## SiO2 on Si(001) (model 2), Si dangling bond (backed by three Si, a centre of the Pb family) near the interface, 1.2 Å into the Si from interface 2, total charge 0, reaction: Si-H + NH3 → Si-NH2 + H2
r2SCAN+rVV10 results
remark: one path at one site in one model; the bonds that change differ from those named; the products have a lower arrangement; not checked against measurements
energy of the final state relative to the neutral passivated site alone and NH3 in the gas: 1.13 eV